Simulation summary

DD-PBE0 on HSE06 geometries predicts that the nitrogen-hydrogen pair (N_O–Hᵢ) in MgO (magnesia) (charge -1, spin 1/2, about Cs symmetry, nucleus: Mg with 1 H at 1.85 Å, 1 N at 2.03 Å and 5 O at 2.09 to 2.26 Å, 1.85 Å from the atom with the most spin) (remark: this charge is never the stable one) has a ²⁵Mg nuclear quadrupole coupling constant of -10.1 MHz and a ∫(ρ↑ − ρ↓) dV over the atom's Voronoi cell of 0.000 electrons.

r2SCAN on HSE06 geometries predicts that the magnesium-magnesium pair (Mg_Si–Mg_Si) in 4H-silicon carbide (4H polytype, charge 0, spin 2, on the hexagonal site of Si and the quasi-cubic site of Si, about C1 symmetry, nucleus: Mg with 4 C at 2.05 to 2.15 Å, part of the defect, 2.09 Å from the atom with the most spin) (remark: a state with opposed spins is lower; the ground state is unsure) has a ²⁵Mg nuclear quadrupole coupling constant of -12.5 MHz and a ∫(ρ↑ − ρ↓) dV over the atom's Voronoi cell of 0.077 electrons.

DFT-HSE06 gives the germanium-magnesium pair (Ge_Al–Mg_Al) in alpha-aluminum oxide (charge +1, spin 1/2, about C1 symmetry, nucleus: Mg with 6 O at 1.93 to 2.11 Å, part of the defect, 2.01 Å from the atom with the most spin) (remark: HSE06, which gave the structure, may spread the hole too far; the sign means little, as η is near 1) a ²⁵Mg nuclear quadrupole coupling constant of -6.68 MHz and an EFG asymmetry (V_xx − V_yy)/V_zz of 0.97.